First-principles data

| Compound | System | Method | Remark | Initial-state O 1s core-level binding energy shift relative to the O average in the defect-free film [eV] | Initial-state O 1s core-level binding energy shift relative to the same atom in the defect-free structure [eV] |
|---|---|---|---|---|---|
| InGaZnO4 in the amorphous phase | O atom (bonded to 1 In, 2 Ga and 1 Zn; 3.23 Å from the defect) at an O vacancy (charge +2; the missing O was bonded to 3 In and 1 Ga; nearest metals Ga at 2.1 Å, In at 2.3 Å, In at 2.4 Å, In at 2.5 Å and Zn at 3.1 Å) | DFT-r2SCAN | not checked against measurements; a learned potential made the glass; includes a lasting rearrangement of the glass; without the cell's charged background, about 0.2 eV higher per unit of positive charge; with the core hole its sign may differ | 0.47 | -0.01 |